Simulation summary

monoclinic HfNF (space group P2_1/c, monoclinic) | r²SCAN | rms atomic displacement of hafnium per Cartesian direction at 0 K 0.027 Å | rms atomic displacement of nitrogen per Cartesian direction at 0 K 0.049 Å | rms atomic displacement of fluorine per Cartesian direction at 0 K 0.064 Å
hexagonal CoAuO2 (space group P6_3/mmc, hexagonal) | r²SCAN+U | rms atomic displacement of cobalt per Cartesian direction at 0 K 0.032 Å | rms atomic displacement of gold per Cartesian direction at 0 K 0.029 Å | rms atomic displacement of oxygen per Cartesian direction at 0 K 0.047 Å
type-I clathrate Si (space group Pm-3n) | r²SCAN | rms atomic displacement of silicon per Cartesian direction at 0 K 0.049 Å
monoclinic Ag3PdSc3O8 (space group C2/m, monoclinic) | r²SCAN | rms atomic displacement of silver per Cartesian direction at 0 K 0.046 Å | rms atomic displacement of palladium per Cartesian direction at 0 K 0.031 Å | rms atomic displacement of scandium per Cartesian direction at 0 K 0.043 Å | rms atomic displacement of oxygen per Cartesian direction at 0 K 0.054 Å
rhombohedral SrLaAsTe (space group R3m, rhombohedral) | r²SCAN+rVV10 | rms atomic displacement of strontium per Cartesian direction at 0 K 0.044 Å | rms atomic displacement of lanthanum per Cartesian direction at 0 K 0.037 Å | rms atomic displacement of arsenic per Cartesian direction at 0 K 0.043 Å | rms atomic displacement of tellurium per Cartesian direction at 0 K 0.039 Å
orthorhombic BiAsSe (space group Pnma, orthorhombic) | r²SCAN+rVV10 | rms atomic displacement of bismuth per Cartesian direction at 0 K 0.037 Å | rms atomic displacement of arsenic per Cartesian direction at 0 K 0.045 Å | rms atomic displacement of selenium per Cartesian direction at 0 K 0.045 Å
monoclinic Ba3PdAl10O20 (space group C2/m, monoclinic) | r²SCAN | rms atomic displacement of barium per Cartesian direction at 0 K 0.038 Å | rms atomic displacement of palladium per Cartesian direction at 0 K 0.028 Å | rms atomic displacement of aluminum per Cartesian direction at 0 K 0.043 Å | rms atomic displacement of oxygen per Cartesian direction at 0 K 0.055 Å
Ba2InTiS5 (space group Cmc21) | r²SCAN+rVV10 | rms atomic displacement of barium per Cartesian direction at 0 K 0.039 Å | rms atomic displacement of indium per Cartesian direction at 0 K 0.041 Å | rms atomic displacement of titanium per Cartesian direction at 0 K 0.047 Å | rms atomic displacement of sulfur per Cartesian direction at 0 K 0.054 Å
K3PS4 (space group Pnma) | r²SCAN+rVV10 | rms atomic displacement of potassium per Cartesian direction at 0 K 0.068 Å | rms atomic displacement of phosphorus per Cartesian direction at 0 K 0.050 Å | rms atomic displacement of sulfur per Cartesian direction at 0 K 0.062 Å
cubic CrSbSe (space group P2_13, cubic) | r²SCAN | rms atomic displacement of chromium per Cartesian direction at 0 K 0.042 Å | rms atomic displacement of antimony per Cartesian direction at 0 K 0.036 Å | rms atomic displacement of selenium per Cartesian direction at 0 K 0.040 Å
tetragonal Cu2ZnSnS4 (space group P-42c, tetragonal) | r²SCAN | rms atomic displacement of copper per Cartesian direction at 0 K 0.053 Å | rms atomic displacement of zinc per Cartesian direction at 0 K 0.048 Å | rms atomic displacement of tin per Cartesian direction at 0 K 0.038 Å | rms atomic displacement of sulfur per Cartesian direction at 0 K 0.050 Å
tetragonal Cu2CoSnS4 (space group I-42m, tetragonal) | r²SCAN | rms atomic displacement of copper per Cartesian direction at 0 K 0.052 Å | rms atomic displacement of cobalt per Cartesian direction at 0 K 0.046 Å | rms atomic displacement of tin per Cartesian direction at 0 K 0.038 Å | rms atomic displacement of sulfur per Cartesian direction at 0 K 0.050 Å
Dy3Au3Sb4 (space group I-43d) | r²SCAN | rms atomic displacement of dysprosium per Cartesian direction at 0 K 0.036 Å | rms atomic displacement of gold per Cartesian direction at 0 K 0.035 Å | rms atomic displacement of antimony per Cartesian direction at 0 K 0.036 Å
tetragonal Sm4Si2O7S3 (space group I4_1/amd, tetragonal) | r²SCAN | rms atomic displacement of samarium per Cartesian direction at 0 K 0.033 Å | rms atomic displacement of silicon per Cartesian direction at 0 K 0.040 Å | rms atomic displacement of oxygen per Cartesian direction at 0 K 0.056 Å | rms atomic displacement of sulfur per Cartesian direction at 0 K 0.054 Å
rhombohedral FeInF6 (space group R-3, rhombohedral) | r²SCAN+U | rms atomic displacement of iron per Cartesian direction at 0 K 0.041 Å | rms atomic displacement of indium per Cartesian direction at 0 K 0.036 Å | rms atomic displacement of fluorine per Cartesian direction at 0 K 0.066 Å
Cs2AgTaS4 (space group Fddd) | r²SCAN+rVV10 | rms atomic displacement of cesium per Cartesian direction at 0 K 0.053 Å | rms atomic displacement of silver per Cartesian direction at 0 K 0.054 Å | rms atomic displacement of tantalum per Cartesian direction at 0 K 0.036 Å | rms atomic displacement of sulfur per Cartesian direction at 0 K 0.060 Å